dissociation of adsorbed CHOH into COH* and H* on Al-terminated Al3Ta(110) was studied in rev-vdW-DF2 (remark: this method missed its lab check), where its intrinsic activation energy of the surface step, from the adsorbed reactant equals 1.08 eV.
Within r²SCAN with semicore states, an O atom (bonded to 1 Ga and 2 Zn at 1.82 to 1.91 Å) in a-InGaZnO4 (low density, 5.53 g/cc) (quenched sample no. 2, free of defects) (remark: such values missed their lab check; a learned potential made the glass) is found to have a ¹⁷O quadrupole coupling C_Q (eQV_zz/h) of 5.34 MHz.
a peroxide-type STH defect (q = +2) in a-InGaZnO (In/Ga/Zn = 1/1/2) (on atoms up to a few Å from an O site at the VB top, whose original bonds measured 1.82 Å to Ga and 1.90, 2.03 and 2.22 Å to Zn) was studied in HSE06 (relaxed in HSE06) (remark: a learned potential made the glass; not checked against measurements, and a related check on crystals missed; one site in one model), where its E_CBM - E(2+/0) equals 1.80 eV and its E(2+/0) - E_VBM equals 0.76 eV.
Within r2SCAN, a freestanding (110) thin film (t = 1.81 nm) of MoSi2 (moly disilicide) (I4/mmm, no. 139) (8 atomic layers thick, top surface covered by an ordered hydrogen overlayer at 5.6 atoms nm⁻²) is found to have a geometry-optimised interlayer separation (layers 1 and 2 from the top) of 2.255 Å, a geometry-optimised interlayer separation (layers 2 and 3 from the top) of 2.274 Å and a geometry-optimised interlayer separation (layers 3 and 4 from the top) of 2.265 Å.